Calculations on La3RhSe2 [I4/mmm] with DFT (PBEsol) yield a C33 of 163.5 GPa, a C44 of 25.16 GPa, a Voigt-Reuss-Hill Poisson ratio ν_VRH of 0.309, a polycrystalline longitudinal elastic wave velocity vl of 4.033 km s⁻¹, a shear sound speed (polycrystalline) of 2.119 km s⁻¹ and a θD^el of 235.5 K.
Calculations on Sb substituting for Se (site 1 of 2) in a sheet of ReSeTe (1 in 12) with r2SCAN meta-GGA yield an a-axis lattice constant of 6.869 Å, a unit-cell parameter b of 7.033 Å, a thickness d from the bottommost to the topmost atom of 4.056 Å, an average nearest-neighbor distance at the 3-coordinate dopant site of 2.693 Å and a change in the in-plane area per atom of 0.011 %.
Calculations on a vanadium-for-Zn substitution in rocksalt zinc oxide (12.5% V-doped) with optPBE-vdW (remark: doubtful: the moment doesn't fit the electron count, so bands are partly filled on this k-mesh) yield a total magnetic moment per cell of 2.76 Bohr magnetons and a largest atomic spin magnetic moment of 2.441 Bohr magnetons.
With DFT (PBEsol), we obtain for an In-for-Cd substitution (InCd) (site 3 of 3) in magnesium cadmium telluride (MgCd5Te6) [P2] (site fraction 1/10) (remark: doubtful) a total magnetic moment per cell of 0.219 Bohr magnetons and a largest atomic spin magnetic moment of 0.049 Bohr magnetons.
With GFN1-xTB (tight binding), we obtain for indium gallium nitride (In4Ga3N7) [I-4m2] a C44 of 45.71 GPa, a Voigt-Reuss-Hill Poisson ratio ν_VRH of 0.310 and an empirical-model Hv of 5.653 GPa.
Calculations on a W-for-Ge substitution (WGe) in orthorhombic zinc germanium nitride [Pna21] (site fraction 1/8) with r2SCAN meta-GGA (remark: doubtful) yield a largest atomic spin magnetic moment of 0.893 Bohr magnetons.
Calculations on a neutral Rh-on-Na antisite (site 2 of 2) in Na2LiRhCl6 [R3] (30-atom cell) with HSE06 hybrid DFT yield a computed largest Eg near the Fermi energy of 2.113 eV, a computed E_LUMO − E_HOMO of 2.113 eV, a total magnetic moment per cell of 2 Bohr magnetons and a largest atomic spin magnetic moment of 0.793 Bohr magnetons.
With TM, we obtain for an Ag-for-Mg substitution (AgMg) in intermetallic SrMgAl4 [P-3m1] (site fraction 1/9) (remark: doubtful: it includes the strain energy of another functional's geometry) an energy of substitution of 0.55 eV.